Computed values

Compound  Space group  Case  Method  min. optical phonon freq. at Γ (imag. as negative) [cm^-1]
indium gallium aluminum phosphide (In₄GaAl₂P₇)  R3m, #160  -  GFN1-xTB (tight binding)  29.88
Mo₂Pt intermetallic  R32, #155  -  MACE-MPA-0 (machine-learned potential)  89.42
Cd₂SeTe  P3m1, #156  (0001)-plane biaxial strain: -1.5%  PET-MAD-S 1.6 (machine-learned potential)  30.96
Y₂GaBN₄  P3m1, #156  -  DFT-PBEsol  -341.4
NiAgCu₄Al₂ intermetallic  R3m, #160  -  EAM (force field)  65.06
CSi2N4  P21/m  -  MACE-MPA-0 (machine-learned potential)  -289.5
cubic perovskite PbCsF₃  -  (001)-plane biaxial strain: -1%  DFT-PBE  -66.65
magnesium copper oxide (MgCuO₂)  P4/mmm, #123  -  PBE+D3(BJ)  -220.1
In₂PAs  P-4m2, #115  (001)-plane biaxial strain: -3%  DFT-PBE  53.62
Pb₂SSe  P4/mmm, #123  ε_[001] = +2%, uniaxial  BLYP  -78.11
nickel arsenide (NiAs₂)  Fm-3m, #225  ε_[110] = +1.5%, uniaxial  MACE-MPA-0 (machine-learned potential)  127.3
lead titanium oxide (Pb₃TiO₅)  I4/mcm, #140  -  MACE-MPA-0 (machine-learned potential)  -155.3